Simulation summary

Crystal, System, Functional, Remark, Bader charge of the molecule's atoms together [e], Shortest Cl(molecule)–B(sheet) distance [angstrom], Shortest Cl(molecule)–H(sheet) distance [angstrom], Total magnetization [μ_B]
"Cl2 + holey h-BN system (one molecule on a free-standing single layer, six atoms of one ring removed, 6 rim atoms bearing one H apiece)", dissociated, r2SCAN+rVV10, "bonds of the sheet break open; the molecule pulls one of the sheet's atoms from its place; HCl comes free of the sheet; one such state, which may not be the lowest", -1.11, 1.80, 1.30, 0.00